Calculated properties

According to HSE12s, SrIrGe<sub>2</sub> (R-3m, no. 166) (+1.5% biaxial strain in the (0001) plane) has a volume of 21.4 Å³/atom.

At the DFT (LDA) level, Nb<sub>5</sub>In (P4/mmm, no. 123) shows a volume of 17.7 Å³/atom.